DFT results

r2SCAN on r2SCAN+rVV10 geometries run on fluorinated m-HfO₂(001) with 7.6 bridging F/nm², surface Hf atom (bonded to 4 O and 2 F, and to O of the adsorbate; 1.1 Å below the adsorbate-free surface's top heavy atom; one of 2 alike) beside intact adsorbed Mo(CO)6, coverage 0.95 per nm² (remark: one of several forms of this termination; the surface is metastable, as it has a lower form) finished: Bader charge of Hf (ground state) = 2.65 e, Bader charge of Hf (with the core hole, counting its charge) = 2.82 e
r2SCAN run on quartz (silica) [P3₂21, No. 154], S dopant on an O site paired with a Hf dopant on a Si site, charge 0, atom: Hf with 3 O at 1.92 Å and 1 S at 2.37 Å, part of the defect finished: Bader charge of Hf (ground state) = 2.47 e